Simulation summary

Formula & Space group & System & Theory & Remark & Result \\
\hline
Al2NP & P-4m2 & O substituting for N, 1 in 8 & WC & - & density of states within about 0.4 eV of the Fermi level 0.064 states/eV per atom \\
Y₃N₂ (112̄0) surface & No. 166 & 5.2 Å film & r2SCAN meta-GGA & - & computed band gap 0.00 eV \\
SnIr₂U₂ & No. 127 & - & r2SCAN meta-GGA & doubtful & volume 21.2 Å³/atom \\
Zn2GeSiN4 & Pm & neutral Si-on-Ge antisite, 32-atom cell & HSE06 hybrid DFT & - & mean outward shift of the defect site's first shell of neighbours -0.097 Å; largest shift of a host atom 0.118 Å \\